Computed values

WTi₂IrO₈ in Cmm2, #35, neutral oxygen monovacancy (V_O) (site 4 of 4), 24-atom cell, from the pure elements by HSE06 (remark: doubtful: it includes the strain energy of another functional's geometry) -> defect formation enthalpy ΔHf 4.22 eV
Ta₃Nb₅P₈ in Amm2, #38, neutral tantalum monovacancy (V_Ta) (site 1 of 2), 32-atom cell, from the pure elements by rev-vdW-DF2 (remark: doubtful: it includes the strain energy of another functional's geometry) -> defect formation enthalpy ΔHf 4.39 eV
Fe₄Co₅Ni₇ in P2/m, #10, neutral iron monovacancy (V_Fe) (site 3 of 4), 32-atom cell, from the pure elements by PBEsol -> defect formation enthalpy ΔHf 2.20 eV
ZrWMoN₂ in Cc, #9, neutral boron at an interstitial site (Bᵢ), 30-atom cell, from the pure elements by SevenNet-l3i5 (machine-learned potential) -> defect formation enthalpy ΔHf 0.22 eV
Cd₃STe₂ in P3m1, #156, neutral sulfur monovacancy (V_S) (site 1 of 2), 48-atom cell, from the pure elements by r²SCAN+SOC (remark: doubtful: it includes the strain energy of another functional's geometry) -> defect formation enthalpy ΔHf 2.84 eV
rock-salt hafnium(IV) carbide in Fm3̄m, #225, neutral nitrogen at an interstitial site (Nᵢ), 54-atom cell, C-rich by SevenNet-0 (machine-learned potential) -> defect formation enthalpy ΔHf 1.88 eV
HfSnPtS₆ in P3m1, #156, neutral sulfur monovacancy (V_S) (site 1 of 6), 36-atom cell, from the pure elements by HSE06+D3(BJ) (remark: doubtful: it includes the strain energy of another functional's geometry) -> defect formation enthalpy ΔHf 2.88 eV
Ag₂InGaTe₄ in I4̄2m, #121, neutral gallium on the silver site (Ga_Ag), 32-atom cell, from the pure elements by PET-OMat-S (machine-learned potential) -> defect formation enthalpy ΔHf 0.48 eV
TiMnTe₄ in P3̄m1, #164, neutral titanium on the tellurium site (Ti_Te) (next to 3 Mn), 24-atom cell, from the pure elements by LDA (remark: doubtful: it includes the strain energy of another functional's geometry) -> defect formation enthalpy ΔHf 1.45 eV
SnSTe in R3m, neutral S vacancy (site 1 of 2), 24-atom cell, from the pure elements by r2SCAN -> defect formation enthalpy ΔHf 1.45 eV
Rb₂SeF₄Br₂ in I4/mmm, #139, neutral native selenium interstitial (Seᵢ), 36-atom cell, from the pure elements by r2SCAN -> defect formation enthalpy ΔHf 1.13 eV
In₆GaNAs₆ in Cm, #8, neutral indium monovacancy (V_In) (site 5 of 6), 42-atom cell, from the pure elements by mBEEF (remark: doubtful: it includes the strain energy of another functional's geometry) -> defect formation enthalpy ΔHf 3.48 eV